Calculated properties

compound & case & method & remark & initial-state contribution to the Ga 1s binding energy shift from the average over Ga atoms in the defect-free film [eV] & initial-state Ga 1s core-level shift (CLS) from the same atom's binding energy in the pristine structure [eV] \\
\hline
a-InGaZnO$_4$ (cooling rate 270 K/ps) & Ga atom (bonded to 4 O; 3.22 Å from the defect) at an O vacancy holding one H (charge +1; as H on metal; the missing O was bonded to 1 In, 1 Ga and 2 Zn; nearest metals Ga at 1.9 Å, Zn at 2.0 Å, In at 2.1 Å, Zn at 2.6 Å and Ga at 3.5 Å) & DFT-r2SCAN & not checked against measurements; a learned potential made the glass; without the cell's charged background, about 0.2 eV higher per unit of positive charge; with the core hole its sign may differ & -0.27 & -0.04 \\